Calculated properties

DFT (PBEsol) run on BaPtCd [P-6m2] finished: formation enthalpy = -0.52 eV per atom